DFT results

RPBE ΔSCF on r2SCAN+rVV10 geometries gives a surface Mo atom (bonded to H, O and 10 Mo; 1.1 Å below the adsorbate-free surface's top heavy atom) beside the adsorbed product of the step NH3 → NH2* + H* (NH3 dissociates at a bond to H) on Mo(110), with half a layer of O in threefold hollows (2×1) (coverage 0.89 per nm²) (remark: the product may have lower forms) a Mo 3d5/2 BE (vs. EF, one-point calibration to experiment) of 228.06 eV and a ΔEB(Mo 3d5/2) relative to the substrate line of 0.16 eV.